Calculated properties

one adsorbed Zn atom at a B-type step (triangular, {111}-like step face) on Zn(0001) by r2SCAN+rVV10 -> energy at the step's foot relative to the terrace -0.790 eV
Au monomer at a close-packed step on Rh(100) by RPBE -> energy at the step's foot relative to the terrace -0.146 eV
Sn monomer at a close-packed step on Nb(110) by r2SCAN+rVV10 (remark: the program warned about an electronic state; the slab's magnetism may be an artefact) -> energy at the step's foot relative to the terrace -1.144 eV
single adatom of Sb at a step of type A (square microfacet) on Ir(111) by r2SCAN+rVV10 -> energy at the step's foot relative to the terrace -1.064 eV
individual Zn adatom at the Ru(0001) B-step with triangular microfacets by r2SCAN+rVV10 (remark: the program warned about an electronic state; the slab's magnetism may be an artefact) -> energy at the step's foot relative to the terrace -0.546 eV
a single Sn adatom at a B step (with a triangular microfacet) of Ti(0001) by DFT (PBEsol) (remark: the adatom is metastable, as it's lower once it enters or rearranges the surface) -> energy at the step's foot relative to the terrace -0.577 eV
Hf monomer at a close-packed step on Pt(100) by RPBE (remark: the adatom is metastable, as it's lower once it enters or rearranges the surface) -> energy at the step's foot relative to the terrace -0.425 eV
single Al adatom at an Zn-substituted A-type step of Al(111), with every second edge atom replaced by Zn by r2SCAN+rVV10 (remark: the adatom is metastable, as it's lower once it enters or rearranges the surface; the added element's arrangement is assumed) -> energy at the step's foot relative to the terrace -0.854 eV